Simulation summary

## Au5Ag4In2 [#55]
SevenNet-l3i5 (machine-learned potential) results
remark: without LO-TO splitting
ω_max(Γ): 152 cm⁻¹

## CoAu2Zn5 [#139], (100) surface plane, 9.8 Å thin film
HSE06 hybrid DFT results
remark: doubtful
work function φ: 4.45 eV

## Ga3AlP3As [Pmm2], Zn substituting for Al, 1 in 4
DFT (PBEsol) results
ΔE_sub: 1.21 eV

## orthorhombic CuGeO3 [Pmma], Li substituting for Ge, 1 in 6
r2SCAN meta-GGA results
remark: not the ground state
total magnetic moment per cell: 5 μB
maximum local spin moment: 0.755 μB

## CoPt3 [Pmmm], (110) surface, 6.6 Å film
vdW-DF results
net spin moment: 0.78 μ_B/atom

## AuAg [P-3m1], (10-10) surface, 9.9 Å film
EAM (force field) results
remark: doubtful: the cells may differ in a second way, such as a distortion that only some of them made, so their differences needn't come from the stated change
γ_surf: 0.94 J m⁻²

## CaTiN2 [Pmmn], (100) surface, 3.6 Å film
r2SCAN+rVV10 results
γ_surf: 1.35 J m⁻²

## V3B2 [#127]
AM05 results
D(E) averaged from about 0.4 eV below to about 0.4 eV above E_F: 0.403 states/eV per atom

## TiMo8 [#139]
GAM results
D(E) averaged from about 0.4 eV below to about 0.4 eV above E_F: 0.537 states/eV per atom

## SrCaAuN [#11], magnesium-on-calcium substitution (Mg_Ca), on 1 of 8 sublattice sites
HSE06 hybrid DFT results
ΔE_sub: 0.43 eV

## HfWTi2O8 [#5], neutral interstitial hafnium (Hf_i), 36-atom supercell
r2SCAN+D3(BJ) results
D(E) averaged from about 0.4 eV below to about 0.4 eV above E_F: 0.238 states/eV per atom
near-E_F spin polarization: 54.90 %
total magnetic moment per cell: 3.97 μB
maximum local spin moment: 0.580 μB

## NaZnAsO4 [I-4], (100) surface, 7.7 Å film
HSE06 hybrid DFT results
calculated E_gap: 4.57 eV

## ZrPdSb [#62], (001) surface plane, 7.9 Å thin film
r2SCAN+SOC results
work function φ: 3.69 eV

## Sn3CdTe4 [#65]
TASK results
D(E) averaged from about 0.4 eV below to about 0.4 eV above E_F: 0.101 states/eV per atom

## Zn3Ga3Al [R-3]
HSE12 results
D(E) averaged from about 0.4 eV below to about 0.4 eV above E_F: 0.226 states/eV per atom

## Sc5AgSeS7 [#160]
r2SCAN meta-GGA results
CBM effective mass: 0.66 m0